Ga$_{4}$NPAs$_{2}$ in I$\bar{4}$, no. 82, +1% biaxial strain in the (001) plane | GGA-PBEsol | (001) out-of-plane strain -1.019 %
ZrO$_{2}$ in P4$_{2}$/nmc, no. 137, -2% biaxial strain in the (001) plane | GGA-PBE | (001) out-of-plane strain 0.974 %
MgAg2SiS4 in I-4, +3% biaxial strain in the (001) plane | GGA-PBEsol | (001) out-of-plane strain -4.445 %
Ga$_{3}$In$_{5}$N$_{8}$ in P$\bar{4}$, no. 81, +0.5% biaxial strain in the (001) plane | GGA-PBE | (001) out-of-plane strain -0.619 %
HfZrSi2O8 in I-4m2, +1.6% biaxial strain in the (001) plane | GGA-PBE | (001) out-of-plane strain -0.944 %
Mn$_{3}$S$_{2}$Se in I$\bar{4}$m2, no. 119, -3.6% biaxial strain in the (001) plane | GGA-PBE (remark: not the ground state) | (001) out-of-plane strain 4.809 %
NdMg in P4/mmm, no. 123, -2% biaxial strain in the (001) plane | GGA-PBEsol | (001) out-of-plane strain 4.479 %
TiSi$_{2}$C$_{3}$ in I$\bar{4}$m2, no. 119, +1% biaxial strain in the (001) plane | GGA-PBE | (001) out-of-plane strain -0.823 %